{"compound": "2H-AlN", "system": "Ni_{Al}, charge 0, spin 3/2, about C3v symmetry, nucleus: Al with 4 N at 1.89 to 1.90 Å, 3.07 Å from the atom with the most spin, mean of 3 alike", "method": "PBEsol on HSE06 geometries", "²⁷Al CQ [MHz]": 1.82, "Voronoi spin population of the atom [electrons]": 0.009}